{"compound": "Cu at the fcc Al Σ19(331)[1-10] symmetric tilt grain boundary", "system": "most stable site, one solute atom per 0.87 nm²", "method": "DFT-r2SCAN", "distance between the copper solute and its closest aluminum neighbor [Å]": 2.36, "net Bader charge of the Cu solute [e]": -2.47, "Voronoi polyhedral volume of the Cu solute atom [Å3]": 13.9}
{"compound": "Cu substituting for Al at the coincidence interface of Al3Sc(111) with Ti(0001)", "system": "most stable site, one solute atom per 0.87 nm², matched at 1:4 surface cells, rotated by 0°, Ti strained by -1.6% and -1.6%", "method": "DFT-r2SCAN", "remark": "an idealized interface, with no sites tried inside the Ti", "distance between the copper solute and its closest aluminum neighbor [Å]": 2.78, "distance between the copper solute and its closest scandium neighbor [Å]": 2.83, "Voronoi polyhedral volume of the Cu solute atom [Å3]": 16.5}